Simulation summary

[r2SCAN] LuHfN2 (R-3m): volume = 12.3 Å³/atom
[r²SCAN+rVV10] La6N5 (R-3m): volume = 20.4 Å³/atom